Calculated properties

ZrSnSSe3 (Cm), +1.6% biaxial strain in the (100) plane, other dimensions held by DFT (LDA) => DOS near E<sub>F</sub> (about ±0.2 eV) 0.267 states/eV per atom
A15 triniobium aluminide, -1.5% strain along [001], no Poisson relaxation by TASK => DOS near E<sub>F</sub> (about ±0.2 eV) 1.276 states/eV per atom
Ca3Hg2AsP3 (Cm) by BEEF-vdW => DOS near E<sub>F</sub> (about ±0.2 eV) 0.062 states/eV per atom
mercury sulfide (P6<sub>3</sub>/mmc) by vdW-DF3-opt1 => DOS near E<sub>F</sub> (about ±0.2 eV) 0.275 states/eV per atom, average Fermi velocity 4.183 10⁵ m/s, total-energy difference E − E_P3221 206.2 meV atom⁻¹